interstitial hydrogen near the interface between amorphous HfO₂ and monolayer MoS₂, monolayer MoS₂, 0.4 Å from interface 2, O CN = 1 at q = +1, S CN = 1 at q = -1 | TASK (remark: one site in one model; one charge is only metastable; the same calculation in HSE06 missed its lab check) | E_t − E_V (+1/0, ML MoS₂) 4.08 eV | E_t − E_V (+1/-1, ML MoS₂) 2.89 eV
Mo replacing Al near the interface of amorphous Al₂O₃ on a single MoS₂ layer, 2.3 Å deep in the a-Al₂O₃ layer measured from interface 1, bonded to 4 O | r2SCAN+rVV10 (remark: one site in one model; one charge is only metastable; includes a wider rearrangement of the stack; not converged with the cell's size; a broken-symmetry spin state; its depth differs with its charge; the same calculation in HSE06 missed its lab check) | E_t − E_V (0/-1, ML MoS₂) 2.35 eV
F-decorated V_O near the interface between amorphous SiO₂ and monolayer MoS₂, 1.8 Å into the a-SiO₂ from interface 1 | HSE06+D3(BJ) (remark: one site in one model; includes a wider rearrangement of the stack; this method missed its lab check) | E_t − E_V (+1/0, ML MoS₂) 1.69 eV